First-principles data

DFT-LDA predicts that AlCo (R-3m, no. 166) ((0001) in-plane biaxial strain of -1%) has a density of states within about 0.2 eV of the Fermi level of 0.917 states/eV per atom, a mean Fermi velocity of 2.586 10⁵ m/s, a spin polarisation near the Fermi level of -39.17 % and a largest spin moment on one atom of 1.240 μB.
DFT (PBEsol) gives MoAs (Pnma, no. 62) (at the lattice parameters of FeAs) a density of states within about 0.2 eV of the Fermi level of 0.422 states/eV per atom.
DFT (PBE) predicts that ReSeTe (P-6m2) (on the lattice of WSeTe) has a density of states within about 0.2 eV of the Fermi level of 0.874 states/eV per atom, a spin polarisation near the Fermi level of 10.39 % and a largest spin moment on one atom of 0.444 μB.
DFT (PBEsol) predicts that VZnLa2O6 (P4/mmm, no. 123) has a density of states within about 0.2 eV of the Fermi level of 0.298 states/eV per atom, a spin polarisation near the Fermi level of 75.71 % and a largest spin moment on one atom of 0.756 μB.
rev-vdW-DF2 predicts that Li3Ga (Fm-3m) has a density of states within about 0.2 eV of the Fermi level of 0.401 states/eV per atom and a mean Fermi velocity of 8.051 10⁵ m/s.
r2SCAN meta-GGA gives CoZnOTe (R3m) (+1% biaxial strain in the (0001) plane) a density of states within about 0.2 eV of the Fermi level of 0.430 states/eV per atom and a mean Fermi velocity of 2.640 10⁵ m/s.
DFT-LDA predicts that VTaN2 (P-6m2, no. 187) has a density of states within about 0.2 eV of the Fermi level of 0.108 states/eV per atom.
DFT (PBEsol) gives CdSn2Te3 (P-3m1, no. 164) (remark: doubtful) a density of states within about 0.2 eV of the Fermi level of 0.100 states/eV per atom.